At the harmonic transition-state theory on RPBE//rev-vdW-DF2 level, the reaction Rh(cyclo[CH2CHCHCHCHCH])* → Rh* + cyclo[CH2CHCHCHCHCH]* on Rh(100) shows a log10 k_b (s⁻¹ per site, unit coverages) at 300 °C of 7.8.

According to harmonic transition-state theory on optB88-vdW//rev-vdW-DF2, the reaction IrO(EtCp)* → IrO* + (EtCp)* on Ir(100) (remark: the same calculation in rev-vdW-DF2 missed its lab check on barriers) has a log10 k_b (s⁻¹ per site, unit coverages) at 300 °C of -1.5.

According to harmonic transition-state theory on rev-vdW-DF2, the reaction Si3H8* → SiH3SiH2* + SiH3* on Ru/Si-terminated CsCl-type RuSi(110) precovered with 6.2 CO per nm² (0.97 nm² cell) (remark: this method missed its lab check on clean surfaces' barriers; the barrier may be too high, as the path starts above the reactants' lowest state; the saddle has no imaginary mode on a rigid slab; the surface itself rearranges) has a log10 k_b (s⁻¹ per site, unit coverages) at 300 °C of -6.4 and a common logarithm of the reaction probability per surface collision from the gas phase at 300 °C, layer blocking not included of -4.7.

According to harmonic transition-state theory on r2SCAN+rVV10//rev-vdW-DF2, the reaction Al(CH3)2* + CuI* → Al(CH3)2I* + Cu* on Al/Cu-terminated θ-CuAl2(101) (remark: the same calculation in rev-vdW-DF2 missed its lab check on barriers; an adsorbate has partly split) has a log10 k_b (s⁻¹ per site, unit coverages) at 300 °C of 8.8.

At the harmonic transition-state theory on optB88-vdW//rev-vdW-DF2 level, the splitting of Si2H6* into 2 SiH3* on the silicon-terminated (210) plane of HfSi (b the shortest axis, a the longest) (remark: the same calculation in rev-vdW-DF2 missed its lab check on barriers) shows a log10 k_b (s⁻¹ per site, unit coverages) at 300 °C of 8.1 and a log10 of the reaction probability per incident gas molecule at 300 °C of 0.0.

According to harmonic transition-state theory on r2SCAN+rVV10//rev-vdW-DF2, NiCl2* dissociation to NiCl* and Cl* on the Al/Ni-terminated NiAl(110) surface at a preadsorbed H coverage of 12.8 nm⁻² (0.94 nm² cell) (remark: the same calculation in rev-vdW-DF2 missed its lab check on clean surfaces' barriers; the barrier may be too high, as the path starts above the reactants' lowest state; the saddle has no imaginary mode on a rigid slab; the layer rearranges into a higher form than its reference, and a lower one may exist) has a log10 k_b (s⁻¹ per site, unit coverages) at 300 °C of 6.7 and a common logarithm of the reaction probability per surface collision from the gas phase at 300 °C, layer blocking not included of 0.0.

According to harmonic transition-state theory on rev-vdW-DF2, dissociation of adsorbed SiH2Cl2 into adsorbed SiHCl2 and adsorbed H on Ni-terminated δ-Ni2Si(100), axes ordered b < a < c, at a CO precoverage of 5.7 nm⁻² (1.05 nm² cell) (remark: this method missed its lab check on clean surfaces' barriers; the layer rearranges into a higher form than its reference, and a lower one may exist) has a log10 k_b (s⁻¹ per site, unit coverages) at 300 °C of 12.5 and a common logarithm of the reaction probability per surface collision from the gas phase at 300 °C, layer blocking not included of 0.0.

At the harmonic transition-state theory on rev-vdW-DF2 level, the reaction SiH2I2* → SiHI2* + H* on Si-terminated CoSi2(111) precovered with 2.7 Me-amd per nm² (1.49 nm² cell, Me-amd: N,N'-dimethylacetamidinate) (remark: this method missed its lab check on clean surfaces' barriers; the layer rearranges into a lower form than its reference; the layer rearranges into a higher form than its reference, and a lower one may exist; the layer has a lower arrangement that the search missed; the barrier may be too low, as DFT didn't follow the whole path) shows a log10 k_b (s⁻¹ per site, unit coverages) at 300 °C of 3.1.